GGA-PBEsol run on (F + H)/Si(111) at coverages θ_F = 2/3 and θ_H = 1/3 finished: reaction energy for surface grafting = -0.545 eV per site